First-principles data

Task: estimate the transition-state theory on RPBE//r2SCAN+rVV10 result for the reaction O-BCl2* + H2O → O-BCl(OH)* + HCl (co-reactant's ligand exchange; following O-H* + BCl3 → O-BCl2* + HCl; the grafted B is bonded to one O of the surface) on α-cristobalite SiO2(101) surface with a single-silanol density of 4.9 nm⁻² (slab model with a 1.63 nm² lateral cell) (remark: r2SCAN+rVV10 missed its lab check on barriers).
Answer: lg(r/s⁻¹) per free surface site, gas → TS, 1 Torr, 100 °C 0.2, lg(r/s⁻¹) per free surface site, gas → TS, 1 Torr, 200 °C 0.2, lg(r/s⁻¹) per free surface site, gas → TS, 1 Torr, 300 °C 0.2, lg(r/s⁻¹) per free surface site, gas → TS, 1 Torr, 400 °C 0.3, log10 of the rate coefficient in s⁻¹ for crossing the barrier out of the adsorbed state at 100 °C 7.7 and log10 of the rate coefficient in s⁻¹ for crossing the barrier out of the adsorbed state at 200 °C 8.6

Task: estimate the LAK on r2SCAN geometries result for an O atom (bonded to 1 In, 1 Ga and 1 Zn; 2.49 Å from the defect) at an O vacancy (charge 0; the missing O was bonded to 1 In, 1 Ga and 1 Zn; nearest metals Zn at 1.7 Å, In at 1.7 Å, Ga at 2.8 Å, In at 3.1 Å and Ga at 3.3 Å) in low-density a-InGaZnO4 model with ρ = 5.24 g·cm⁻³ (remark: such values missed their lab check; a learned potential made the glass).
Answer: C_Q (e²qQ/h) of ¹⁷O 3.14 MHz

Q: What does rev-vdW-DF2//r2SCAN+rVV10 give for the reaction Ru(cymene)(chd) → Ru(cymene)* + chd* (with further changes of bonds; Ru(cymene)(chd) = (1,3-cyclohexadiene)(p-cymene)ruthenium) on clean C54-TiSi2(001) (1.57 nm² of surface per supercell) (remark: r2SCAN+rVV10 missed its lab check on barriers; a higher saddle may lie on the way; the slab has a lower form)?
A: The apparent activation energy relative to the separated reactants is -2.14 eV.

Q: What does DFT (PBEsol) give for a pseudomorphic Ru overlayer on Nb(100) (remark: the same calculation in r2SCAN+rVV10 missed its lab check on wetting)?
A: The per-atom energy of deposited monolayer 1 relative to the unstrained bulk metal (negative if the film wets the substrate) is -0.47 eV, the energy per atom to add ML 2, referenced to strain-free bulk metal is 0.92 eV, the energy per atom to add ML 3, referenced to strain-free bulk metal is 0.68 eV, the first-monolayer wetting energy per unit area relative to the bulk metal (negative = wetting) is -0.70 J m⁻², the per-atom atomization energy of the first adsorbed monolayer, to free atoms and the bare substrate is 8.23 eV and the energy per film atom to move the first monolayer from on top of the substrate to just below its top layer is 0.27 eV.